Simulation summary

The reaction Si-N + H2 → Si-H + H-N of one molecule with one Si-N bond in a-Hf$_2$Si$_2$O$_5$N$_2$ (at one 1.68 Å bond picked for a low transition state, with the attacked Si bonded to 2 O and 2 N, and the leaving N to 2 Si and 1 Hf at angles of 121° and 128° to the bond, at the transition state) was studied in r2SCAN+rVV10 (remark: a learned potential made the glass; other bonds change too; the attacked bond doesn't fully break), where its imaginary wavenumber with the rest of the glass held still equals 1079 cm-1, its distance from the attacked Si to the leaving N equals 1.71 Å, its distance from the attacked Si to the molecule's attacking H equals 2.65 Å, its distance from the molecule's attacking H to the transferred H equals 1.17 Å and its distance from the leaving N to the transferred H equals 1.20 Å.

Cd on the N site (Cd$_{N}$) in titanium aluminum nitride (Ti$_2$AlN) in #194 was studied in optB86b-vdW on r2SCAN geometries (remark: not checked against measurements), where its solution energy (against bulk Cd and N2) equals 10.45 eV.

Within RPBE on rescaled rev-vdW-DF2 geometries, outward diffusion of H at the Rh(100) surface (the most weakly bound atom of an adsorbed layer of 15.5 H atoms/nm² (9 per cell), with the others left on the surface, from its most stable site 2.15 to 4.3 Å deep to that up to 2.15 Å deep) (remark: not checked against measurements) is found to have an overall barrier (without zero-point energy) of 0.42 eV.

A free-standing 0.77 nm thick (010) film of RhSi in Pnma (5 atomic layers, 300 K, current along [100]) was studied in PBEsol + non-self-consistent spin-orbit coupling on rescaled r2SCAN geometries (remark: not checked against measurements; functionals differ widely on its moments), where its ballistic conductance per width (Fermi level shifted by -0.2 eV) equals 2.88 G₀/nm, its ballistic conductance per width (Fermi level shifted by -0.1 eV) equals 3.62 G₀/nm, its ballistic conductance per width (Fermi level shifted by +0.1 eV) equals 2.57 G₀/nm and its ballistic conductance per width (Fermi level shifted by +0.2 eV) equals 2.94 G₀/nm.